wurtzite GaP in P6_3mc, hexagonal, (10-10) facet, 16.8 Å slab
functional: PBE+D3(BJ)
electron affinity: 3.81 eV
expt.: GaP (F-43m): electron affinity = 3.75 eV

Ti5C2N3 in I4/mmm, tetragonal, Hf(Ti) center (next to 2 C and 4 N), 10% Hf doping
functional: r2SCAN
mean density of states in a window of roughly ±0.4 eV centred on EF: 0.315 states/eV per atom

ordered W0.5Mo0.5Si2 in C2/m, monoclinic, (100) facet, 15.6 Å slab
functional: LDA
mean density of states in a window of roughly ±0.2 eV centred on EF: 0.311 states/eV per atom

PdNiSi2 in Pmn21, (100) surface, 6.8 Å film
functional: PBE
mean density of states in a window of roughly ±0.2 eV centred on EF: 0.443 states/eV per atom

In5As4Sb in I-4m2, (100) surface, 6.6 Å film
functional: PET-MAD-S 1.6+D3(BJ) (machine-learned potential)
surface formation energy: 0.71 J/m^2

GaIrTh in P31m, trigonal, Cu(Ir) center (next to 3 Ga and 6 Th), site fraction 1/9
functional: r2SCAN+SOC
remark: doubtful: it includes the strain energy of another functional's geometry
substitutional energy: 1.55 eV

Fe2CoNi5 in Pmmm, Cr substituting for Fe, 1 in 8
functional: PBEsol
mean density of states in a window of roughly ±0.4 eV centred on EF: 0.895 states/eV per atom
spin polarization around the Fermi energy: -30.57 %
net spin magnetic moment per cell: 38.84 Bohr magnetons
max. atomic spin moment ms: 2.814 Bohr magnetons

ordered YAl0.5Ga0.5O3 in R-3, rhombohedral
functional: r2SCAN
remark: doubtful: it includes the strain energy of another functional's geometry
ΔH_mix relative to YAlO3 (R-3c) and YGaO3 (R-3c): 2.973 meV per atom

ordered BaZr0.5Ti0.5O3 in Fm-3m, cubic
functional: PBE
modulus of rigidity (Hill average): 97.47 GPa
VRH Young's modulus: 242.1 GPa
ΔH_mix relative to BaZrO3 (Pm-3m) and BaTiO3 (Pm-3m): -1.923 meV per atom
Hill-averaged Poisson ratio: 0.242
longitudinal sound velocity vl (polycrystalline): 6.904 km/s
isotropic aggregate VS: 4.030 km/s

LaScNb2O8 in C2
functional: LDA
bulk modulus B: 167 GPa

Hf2NiFeO6 in R3, rhombohedral
functional: CHGNet 0.3.0 (machine-learned potential)
elastic stiffness constant C44: 42.55 GPa
highest phonon frequency at q = 0 for the cell used in the calculation: 599.2 cm⁻¹
Hill-averaged Poisson ratio: 0.339
longitudinal sound velocity vl (polycrystalline): 4.877 km/s
isotropic aggregate VS: 2.408 km/s
Debye temperature derived from elastic moduli: 353.7 K

ordered K1.5Na1.5BS3 in P-1, triclinic, B(S)^0 center (site 1 of 3), vs. pure elements, 28 atoms/cell
functional: PBEsol
defect formation energy: 5.59 eV

Al2PAs in R3m, (11-20) surface, 7.9 Å film
functional: PBEsol
electron affinity: 4.42 eV

SnPbHg2S4 in Cmmm, orthorhombic
functional: SevenNet-0 (machine-learned potential)
ΔHf: -0.20 eV per atom

In3Ni2 in P-3m1, trigonal, (0001) facet, 15.9 Å slab
functional: LDA
mean density of states in a window of roughly ±0.2 eV centred on EF: 0.372 states/eV per atom

face-centered tetragonal In, (001) facet, 6.8 Å slab
functional: PET-OMat-S (machine-learned potential)
surface formation energy: 0.32 J/m^2
expt.: In (I4/mmm): mean surface energy = 0.63 J/m² (generally measured just below the melting point)